{"compound": "bare W(110) versus amorphous SiO2 with 4.1 OH per nm²", "system": "initial uptake of (cyclopentadienyl)trimethoxohafnium after the inhibitor bis(dimethylamino)dimethylsilane (100 Pa; a layer with a one-molecule gap in each cell wherever it stays), precursor at 10 Pa", "method": "transition-state theory on r²SCAN+rVV10 (no better than guessing on published processes)", "remark": "this method missed its lab check on sticking probabilities; first steps on ideal surfaces, not a film's selectivity; one patch of a glass that a learned potential made; the slab has a lower form; this approach missed its lab check on selectivity; uptake on SiO2 is rough; uptake on W(110) may be too high", "log10 uptake rate on W(110) minus log10 uptake rate on SiO2 at 150 °C": 2.2, "log10 uptake rate on W(110) minus log10 uptake rate on SiO2 at 250 °C": 3.6, "log10 uptake rate on W(110) minus log10 uptake rate on SiO2 at 350 °C": 4.4}